DFT results

Within r2SCAN+rVV10, CsTl2Bi (Pmmn) is found to have a solar energy absorption of an opaque layer of 51 %, a visible light transmittance of a 10 nm film of 28 %, a hyperbolic bandwidth of 0.00 eV and an interband ε_2 averaged over 800–2500 nm of 16.

Within r2SCAN+rVV10, GePSe (Pnna) is found to have a ⟨V_Bader⟩(Ge) of 16.0 Å³, a ⟨V_Bader⟩(P) of 25.1 Å³ and a ⟨V_Bader⟩(Se) of 32.1 Å³.